[RPBE//r²SCAN+rVV10] otherwise H-covered Si(110), reaction SnCl4(g) → SnCl3* + Cl* (dissociative adsorption) at two bonded surface atoms (bare Si and bare Si), 1.25 nm² cell (remark: not checked against measurements): product energy referenced to the separated reactants = -1.89 eV
[HSE06 on r²SCAN geometries] ZnO (P63mc) with Sc on 6.25% of the Zn sites (2.6×10²¹ cm⁻³), periodic array of neutral dopants, at the undoped r2SCAN lattice, no spin-orbit coupling (remark: not checked against measurements): change in energy with doping of the lowest level arising from valence band edge splitting = -0.622 eV, SW of the lowest VBM sublevel = 8 %, dopant-induced energy shift of the second-lowest-lying state split from the valence-band edge = -0.033 eV, SW of the 2nd-lowest VBM sublevel = 76 %
[HSE06 on r²SCAN geometries] low-density amorphous structure of InGaZnO4 at 5.53 grams per cubic centimetre, Ga atom (bonded to 4 O; 2.60 Å from the defect) at interstitial H (charge -1; as a hydroxyl; nearest metals In at 2.5 Å, Ga at 2.5 Å, Ga at 2.6 Å, Zn at 2.6 Å and In at 3.1 Å) (remark: such values missed their lab check; a learned potential made the glass; metals trap two of the electrons, and in HSE06 such forms are almost never as stable as charge +1; includes a lasting rearrangement of the glass): ⁷¹Ga NMR quadrupolar coupling parameter C_Q = -16.6 MHz
[rev-vdW-DF2] reaction Ti(CH3CH(CH3)O)3(NH2)* → Ti(CH3CH(CH3)O)3(NH)* + H* on N/Ti-terminated TiN(100) (remark: this method puts whole depositions too far uphill): reaction energy for separately adsorbed reactants and products = 0.94 eV